The (100) surface of tetragonal FeCoPt (No. 107) (5.3 Å thin film) was studied in MS0, where its vacuum work function equals 4.8 eV.
Within PBEsol+D3, the (100) surface of monoclinic Ca5Ag (No. 12) (12.1 Å thin film) is found to have a vacuum work function of 2.9 eV.
The (001) surface of Pd6Au5Ag (P2/m) (20.6 Å film) was studied in DFT (r2SCAN), where its vacuum work function equals 5.3 eV.
Within DFT (r2SCAN), the (100) surface of tetragonal PtPd4Ni4 (No. 139) (8.0 Å thin film) is found to have a vacuum work function of 4.5 eV.
The (11-20) surface of W4Mo3 (R3m) (11.1 Å film) was studied in optPBE-vdW, where its vacuum work function equals 4.8 eV.
Within MS0, the (010) surface of Hf2TiN (Immm) (8.1 Å film) is found to have a vacuum work function of 3.4 eV.
The (010) surface of monoclinic CoCu2Al (No. 12) (5.4 Å thin film) was studied in DFT-PBEsol, where its vacuum work function equals 4.2 eV.
The (110) surface of cubic HfIr2Zn (No. 225) (11.0 Å thin film) was studied in DFT-PBEsol, where its vacuum work function equals 4.7 eV.